bilayer of BiTeI (I-Bi-Te from the bottom) on BiTeI (Te-Bi-I from the bottom) in AbC BcA stacking, site letters run upward through the stack, cations lowercase and anions uppercase
functional: DFT-LDA
remark: not checked against measurements
VBM relative to the vacuum level above: -5.627 eV
E_CBM w.r.t. the vacuum above the top surface: -4.309 eV

α-AlF3, (11-20) surface, reaction Al(HCOO)* + F* + HCOOH(g) → Al(HCOO)2* + HF(g) at a top Al atom (originally bonded to 5 F), periodic surface cell, 1.39 nm² in area
functional: RPBE//r²SCAN+rVV10
remark: not checked against measurements
ΔE_uptake of the ligand: -0.39 eV

perovskite CaTiO3 with 4 Ca replaced by Na and 4 Ti by Ta in a supercell of 8 formula units, SG P1, 1 SQS cell, unstressed, pc axes a ≤ b ≤ c
functional: r²SCAN+rVV10
remark: this method missed its lab check; the perovskite cell's tilts and polarity may come from its cation order; the cell is polar, so this may be a frozen ferroelectric's response; its force constants are noisier than usual
a-axis soft-mode frequency: 81 cm-1
soft phonon frequency for polarization along b: 64 cm-1
ω_soft (E ∥ c): 100 cm-1
soft-mode fraction of the ionic dielectric constant along a: 0.12
Δε_soft/ε_ion along b: 0.24
Δε_soft/ε_ion along c: 0.14

CH3NH(ads) → CH2NH(ads) + H(ads) on RuAl(110) with mixed Al/Ru termination
functional: RPBE//rev-vdW-DF2
remark: not checked against measurements
ΔEr (each adsorbed species calculated separately): -0.16 eV